- calcium hafnium tin nitride (Ca$_{2}$HfSnN$_{4}$) [P2/m]: DFT-r2SCAN per-axis rms displacement of Ca atoms from equilibrium at 298 K 0.067 Å, per-axis rms displacement of Hf atoms from equilibrium at 298 K 0.062 Å, per-axis rms displacement of Sn atoms from equilibrium at 298 K 0.060 Å, per-axis rms displacement of N atoms from equilibrium at 298 K 0.066 Å
- La4O4SeS2 [Amm2]: DFT-r2SCAN per-axis rms displacement of La atoms from equilibrium at 298 K 0.076 Å, per-axis rms displacement of O atoms from equilibrium at 298 K 0.087 Å, per-axis rms displacement of Se atoms from equilibrium at 298 K 0.097 Å, per-axis rms displacement of S atoms from equilibrium at 298 K 0.107 Å
- rocksalt GaTe [Fm$\bar{3}$m]: DFT-r2SCAN per-axis rms displacement of Ga atoms from equilibrium at 298 K 0.130 Å, per-axis rms displacement of Te atoms from equilibrium at 298 K 0.108 Å
- bismuth cobalt oxide (Bi$_{3}$CoO$_{7}$) [Ama2]: r2SCAN+U per-axis rms displacement of Bi atoms from equilibrium at 298 K 0.075 Å, per-axis rms displacement of Co atoms from equilibrium at 298 K 0.064 Å, per-axis rms displacement of O atoms from equilibrium at 298 K 0.089 Å
- potassium palladium fluoride (K$_{2}$PdF$_{4}$) [C2/m]: DFT-r2SCAN per-axis rms displacement of K atoms from equilibrium at 298 K 0.137 Å, per-axis rms displacement of Pd atoms from equilibrium at 298 K 0.114 Å, per-axis rms displacement of F atoms from equilibrium at 298 K 0.144 Å
- NiGa2O4 [Imma]: r2SCAN+U per-axis rms displacement of Ni atoms from equilibrium at 298 K 0.060 Å, per-axis rms displacement of Ga atoms from equilibrium at 298 K 0.059 Å, per-axis rms displacement of O atoms from equilibrium at 298 K 0.066 Å
- Tl2GeO3 [Cmc21]: r2SCAN+rVV10 per-axis rms displacement of Tl atoms from equilibrium at 298 K 0.134 Å, per-axis rms displacement of Ge atoms from equilibrium at 298 K 0.098 Å, per-axis rms displacement of O atoms from equilibrium at 298 K 0.134 Å
- titanium aluminum carbide (Ti$_{8}$AlC$_{4}$) [I4/m]: DFT-r2SCAN per-axis rms displacement of Ti atoms from equilibrium at 298 K 0.062 Å, per-axis rms displacement of Al atoms from equilibrium at 298 K 0.088 Å, per-axis rms displacement of C atoms from equilibrium at 298 K 0.066 Å
- SrAl2O4 [P21]: DFT-r2SCAN per-axis rms displacement of Sr atoms from equilibrium at 298 K 0.091 Å, per-axis rms displacement of Al atoms from equilibrium at 298 K 0.072 Å, per-axis rms displacement of O atoms from equilibrium at 298 K 0.097 Å
- MgCu2-type PrNi$_{2}$: DFT-r2SCAN per-axis rms displacement of Pr atoms from equilibrium at 298 K 0.100 Å, per-axis rms displacement of Ni atoms from equilibrium at 298 K 0.088 Å
- rocksalt SrTe [Fm$\bar{3}$m]: r2SCAN+rVV10 per-axis rms displacement of Sr atoms from equilibrium at 298 K 0.110 Å, per-axis rms displacement of Te atoms from equilibrium at 298 K 0.105 Å
- Na$_{3}$B$_{3}$O$_{5}$(OH)$_{2}$ [Pnma]: DFT-r2SCAN per-axis rms displacement of Na atoms from equilibrium at 298 K 0.115 Å, per-axis rms displacement of H atoms from equilibrium at 298 K 0.147 Å, per-axis rms displacement of B atoms from equilibrium at 298 K 0.093 Å, per-axis rms displacement of O atoms from equilibrium at 298 K 0.107 Å
- tetragonal FeSi$_{2}$: DFT-r2SCAN per-axis rms displacement of Fe atoms from equilibrium at 298 K 0.058 Å, per-axis rms displacement of Si atoms from equilibrium at 298 K 0.062 Å
- magnesium protactinium oxide (MgPa$_{4}$O$_{10}$) [I4/m]: DFT-r2SCAN per-axis rms displacement of Mg atoms from equilibrium at 298 K 0.152 Å, per-axis rms displacement of Pa atoms from equilibrium at 298 K 0.055 Å, per-axis rms displacement of O atoms from equilibrium at 298 K 0.085 Å
- rocksalt ZrC: DFT-r2SCAN per-axis rms displacement of Zr atoms from equilibrium at 298 K 0.048 Å, per-axis rms displacement of C atoms from equilibrium at 298 K 0.060 Å
- ordered Sr$_{0.75}$Ca$_{0.25}$O [Pm$\bar{3}$m]: DFT-r2SCAN per-axis rms displacement of Sr atoms from equilibrium at 298 K 0.073 Å, per-axis rms displacement of Ca atoms from equilibrium at 298 K 0.099 Å, per-axis rms displacement of O atoms from equilibrium at 298 K 0.100 Å